DFT results

Sc3Pd5Zn (space group P63/mcm, #193) by r2SCAN → volume-normalised absorption cross-section of a small spherical particle in water over 400–700 nm 19 μm²/μm³, volume-normalised absorption cross-section of a small spherical particle in water over 700–1350 nm 6.6 μm²/μm³
CaZr4N5 (space group Immm) by r2SCAN → volume-normalised absorption cross-section of a small spherical particle in water over 400–700 nm 43 μm²/μm³, volume-normalised absorption cross-section of a small spherical particle in water over 700–1350 nm 3.8 μm²/μm³
ordered Mg1.5Zn0.5Pd (space group P4/mmm, #123) by r2SCAN → volume-normalised absorption cross-section of a small spherical particle in water over 400–700 nm 18 μm²/μm³, volume-normalised absorption cross-section of a small spherical particle in water over 700–1350 nm 2.5 μm²/μm³
Zr6Zn5Al (space group Immm, #71) by r2SCAN → volume-normalised absorption cross-section of a small spherical particle in water over 400–700 nm 12 μm²/μm³, volume-normalised absorption cross-section of a small spherical particle in water over 700–1350 nm 4.2 μm²/μm³
SrPd2Si2 (space group I4/mmm, #139) by r2SCAN → volume-normalised absorption cross-section of a small spherical particle in water over 400–700 nm 34 μm²/μm³, volume-normalised absorption cross-section of a small spherical particle in water over 700–1350 nm 6.3 μm²/μm³
Ba2Pt6GaP (space group R-3m) by r2SCAN → volume-normalised absorption cross-section of a small spherical particle in water over 400–700 nm 15 μm²/μm³, volume-normalised absorption cross-section of a small spherical particle in water over 700–1350 nm 5.6 μm²/μm³
WMo2 (space group I4/mmm, #139) by r2SCAN → volume-normalised absorption cross-section of a small spherical particle in water over 400–700 nm 9.1 μm²/μm³, volume-normalised absorption cross-section of a small spherical particle in water over 700–1350 nm 4.9 μm²/μm³
Sr3PdAu2 (space group Cmmm, #65) by r2SCAN → volume-normalised absorption cross-section of a small spherical particle in water over 400–700 nm 32 μm²/μm³, volume-normalised absorption cross-section of a small spherical particle in water over 700–1350 nm 11 μm²/μm³